Computed values

Crystal  System  Theory  Remark  ΔE_B(O 1s, initial state) with respect to the pristine-film O average [eV]
amorphous phase of InGaZnO4 (270 K/ps quench)  O atom (neighbours Zn at 1.97 Å (which has 4 O), In at 2.07 Å (5 O), Zn at 2.07 Å (4 O), In at 2.20 Å (5 O)), undefected host, quenched structure no. 5  r²SCAN  not checked against measurements; a learned potential made the glass  0.61